Calculated properties

| Compound | Space group | System | Theory | Ionisation energy [eV] |
|---|---|---|---|---|
| (001) Cs3HF2 surface | Immm | 6.4 Å slab | r2SCAN meta-GGA | 3.66 |
| (11-20) Pb2SSe surface | R-3m | 4.3 Å slab | DFT-LDA | 4.94 |
| aluminium sulphide (Al2S3) | R-3c | (0001) slab, 10.9 Å slab | r2SCAN meta-GGA | 7.34 |
| HfNbNO3 | P21 | (100) surface, 9.9 Å film | PBE0@PBE | 8.25 |